Simulation summary

* Mg4Cu15Ag5CdZn15 in R-3m: r²SCAN ratio of the second-largest to the largest principal plasma energy 1, α_sol (flat surface) 19 %, light transmittance τv of a layer of thickness 10 nm under daylight illumination 51 %, Q_LSP (−ε′/ε″) at 633 nm 6.10, spectral reflectance at 633 nm 92 %, ΔR between polarizations at 633 nm 1 points